{"formula": "Zn3As2O8", "sg": "C2/c, #15", "case": "with the lattice vectors of Zn3P2O8", "xc": "DFT-PBE", "electron effective mass [electron masses]": 0.36}
{"formula": "Mg3CdO4", "sg": "Pm-3m, #221", "case": "(111) plane strained biaxially by -1%", "xc": "DFT-r2SCAN", "electron effective mass [electron masses]": 0.29}